Simulation summary

formula, system, method, remark, "average O 1s XPS binding-energy shift (initial-state approximation, referenced to the same atoms without the defect) [eV]"
amorphous InGaZnO4, "11 O atoms (those within 4 Å of the defect) at an O vacancy (charge 0; the missing O was bonded to 1 In and 3 Zn; nearest metals In at 1.5 Å, Zn at 2.0 Å, Zn at 2.1 Å, Zn at 2.2 Å and Ga at 3.9 Å)", r²SCAN, not checked against measurements; a learned potential made the glass, 0.18